Calculated properties

- O5P2 (Fdd2), temperature: 300 K: r2SCAN median speed of heat-carrying phonons along the highest-κ direction 2.4 km/s
- AgBa6P (P-31c): r2SCAN electronic DOS at the Fermi energy 0.65 per eV per atom
- GaNOZn (Pca21), Al substituting for Zn, at the chemical potentials of the host's decomposition phases: r2SCAN with HSE06 band edges formation energy (EF = Eg/2) 0.03 eV
- InN (0001)A with a hexagonal CdS (10-10) overlayer: r2SCAN+rVV10 with HSE06 band edges hole barrier from the film into the substrate -0.57 eV, electron barrier from the substrate into the film 0.94 eV
- Ca2Zr3O8 (C2/m), Al on Zr's site, site 2a at 0 0 0, in the growth that favours it most: r2SCAN with HSE06 band edges formation energy (EF = Eg/2) 0.66 eV
- double perovskite CuO6OsSr2, recoil-free γ-ray resonance absorption by osmium-189: r2SCAN Os quadrupole coupling constant -7.73 mm/s, main component Vzz of the EFG tensor at Os -10.9 ×10²¹ V/m², EFG asymmetry parameter η at the Os site 0.00
- Cu3VO6 (Cmc21), at 300 K: r2SCAN intragranular κ_lat along the a axis (grain size 100 nm) 1.9 W/m·K, lattice thermal conductivity κL of an individual 100 nm crystallite along the b axis 0.83 W/m·K, c-axis κph within one 100 nm crystallite 3.2 W/m·K
- 2H-MoSe2 (P63/mmc): HSE06 with spin–orbit coupling intrinsic a-axis conductivity normalised by the relaxation time τ at 600 K 1.5e-05 ×10¹⁸ per Ω m s, intrinsic c-axis conductivity per unit relaxation time (σc/τ) at T = 600 K 1.4e-05 ×10¹⁸ per Ω m s
- hexagonal BaSe3V (P63/mmc): r2SCAN with spin–orbit coupling MAE per unit volume -1.19 MJ/m³, magnetocrystalline anisotropy energy -0.95 meV per magnetic atom
- Cu2HgGeSe2S2 (C2): GW (G0W0@HSE06) theoretical bandgap energy 1.0 eV
- FeScZr2 (Immm): r2SCAN with spin–orbit coupling m_orb(Zr) for M ∥ c -0.011 μ_B, m_orb(Fe) for M ∥ c 0.033 μ_B, Zr orbital moment for magnetization along the b axis -0.007 μ_B
- As2Ca2OSr2 (I4/mmm): r2SCAN+rVV10 and r2SCAN hole polaron effective mass 0.77 m0
- AuBa2 (C2/m): r2SCAN+rVV10 electronic DOS at the Fermi energy 0.76 per eV per atom
- a-Tm2O3/single-layer MoS2 heterojunction: r2SCAN with hybrid band edges (remark: a learned potential made the glass; this method failed its lab check; 4f levels left out) valence band offset (VBO, barrier for holes) 0.246 eV
- PbI2 on phosphorene: r2SCAN+rVV10 interface dipole Δ -0.077 eV
- AlNiPd2 (Fmmm): r2SCAN with spin–orbit coupling MAE per unit volume 0.11 MJ/m³, magnetocrystalline anisotropy energy 0.036 meV per magnetic atom